* cubic aluminum phosphide (No. 216): DFT-r2SCAN Bader charge of Al (on the site beside 4 P) 2.12 e, Bader charge of P (on the site beside 4 Al) -2.12 e